Simulation summary

crystal  space group  case  functional  remark  result
SbSe<sub>2</sub>  P-3m1  two-dimensional crystal, 1 layer  vdW-DF2  -  WF 6.00 eV
CsCo<sub>2</sub>S<sub>2</sub>  I4/mmm  (101) surface plane, 3.6 Å film  DFT-PBEsol  -  magnetic moment per atom 0.18 μB/atom
ZnSc2Se4  Fd-3m  -  DFT (r2SCAN)  -  volume per atom 23.8 Å3/atom
MgHf<sub>3</sub>Pd<sub>12</sub>  P4/mmm  point defect Co<sub>Pd</sub> (site 1 of 5), 1 in 24  DFT (r2SCAN)  -  ΔE<sub>sub</sub> 0.78 eV
Cu4Ga3AlO8  P2/m  In substituting for Ga (site 2 of 3), 1 in 6  hybrid DFT (HSE06)  -  theoretical widest gap in the density of states around E<sub>F</sub> 2.549 eV; theoretical E<sub>gap</sub> (HOMO-LUMO) 2.549 eV
MgLa<sub>2</sub>Rh<sub>3</sub>Ge<sub>4</sub>  P-4m2  neutral point defect Rh<sub>Ge</sub> (site 1 of 3), 30-atom cell  DFT (r2SCAN)  -  mean radial shift ⟨Δr⟩ of the defect's first neighbours (negative if inward) 0.074 Å; largest displacement magnitude among host-lattice atoms 0.193 Å
ordered In<sub>0.5</sub>Sc<sub>0.5</sub>N  Pmc2<sub>1</sub>  (010) surface plane, 18.3 Å film  DFT-PBEsol  -  ionization potential (IP) 5.29 eV
Zr3PTe14  P1  close pair  HSE06+D3(BJ)  doubtful: it includes the strain energy of another functional's geometry  defect–defect interaction energy (negative if attractive) -0.565 eV
In<sub>6</sub>AlN<sub>7</sub>  R3m  point defect Ge<sub>N</sub> (site 5 of 7), 14.3% Ge  DFT (LDA)  doubtful  total magnetization of the cell 0.156 Bohr magnetons; maximum site-projected spin moment 0.054 Bohr magnetons
YZnPS  R-3m  -  rev-vdW-DF2  -  harmonic mean of the directional hole effective masses 0.565 mₑ; Hill-averaged shear modulus G<sub>H</sub> 25.33 GPa; VRH Young's modulus 64.54 GPa; elastic tensor component C<sub>11</sub> 123.1 GPa; elastic tensor component C<sub>12</sub> 42.52 GPa
Sc<sub>2</sub>CuGa<sub>3</sub>  P3m1  -  PET-OMAD-S (machine-learned potential)  -  formation energy -0.61 eV/atom
ScPdAuZn  F-43m  -  DFT-PBEsol  -  formation energy -0.70 eV/atom
RhCo<sub>4</sub>Ga<sub>5</sub>  P4/mmm  neutral point defect V<sub>Ga</sub> (site 3 of 3), 40-atom cell  DFT (r2SCAN)  doubtful  mean radial shift ⟨Δr⟩ of the defect's first neighbours (negative if inward) -0.020 Å; largest displacement magnitude among host-lattice atoms 0.116 Å
Ta<sub>4</sub>Nb<sub>4</sub>Mo  -  (110)-oriented film, about 14 Å thick (on the ordered crystal's own axes)  DFT (r2SCAN)  -  WF 4.73 eV
Ta<sub>3</sub>Mo  P2<sub>1</sub>/m  (001) surface plane, 11.0 Å film  EAM (force field)  -  γ<sub>surf</sub> 2.63 J/m^2
Ca<sub>2</sub>Pd<sub>6</sub>Ge<sub>3</sub>  P-62m  (10-10) surface plane, 18.9 Å film  WC  doubtful: it includes the strain energy of another functional's geometry  γ<sub>surf</sub> 1.13 J/m^2
Pt<sub>4</sub>Ni<sub>3</sub>Ga  I4/mmm  (100) surface plane, 3.8 Å film  DFT-PBEsol  -  WF 5.34 eV
Nb<sub>6</sub>WIr  Amm2  -  OFR2  -  electronic density of states near the Fermi level (within about 0.4 eV) 0.725 states/eV per atom
Nb<sub>8</sub>NiPt<sub>3</sub>  I4mm  -  DFT (r2SCAN)  -  formation energy -0.35 eV/atom
HgZn3SeTe3  Amm2  neutral Zn vacancy (next to 2 Se and 2 Te), 32-atom cell  hybrid DFT (HSE06)  -  theoretical widest gap in the density of states around E<sub>F</sub> 1.413 eV; theoretical E<sub>gap</sub> (HOMO-LUMO) 0.000 eV
In2Au6SnSb  Pmm2  -  DFT (r2SCAN)  -  mean Sb–neighbor distance (8 nearest neighbors) 2.986 Å
Ag<sub>2</sub>GeTe<sub>3</sub>  Imm2  -  SevenNet-0 (machine-learned potential)  -  Hill-averaged shear modulus G<sub>H</sub> 6.25 GPa; VRH Young's modulus 17.76 GPa; Poisson's ratio (Voigt–Reuss–Hill average) 0.420; longitudinal wave speed c<sub>L</sub> in a polycrystal 2.809 km/s; isotropic aggregate V<sub>S</sub> 1.045 km/s; Debye temperature Θ<sub>D</sub> from the average sound velocity 110.7 K
AlBAs<sub>2</sub>  P-4m2  (100) surface plane, 16.4 Å film  DFT (LDA)  -  ionization potential (IP) 4.76 eV
Hf3AlN  Cmcm  Se substituting for N, 1 in 6  hybrid DFT (HSE06)  -  ΔE<sub>sub</sub> 2.88 eV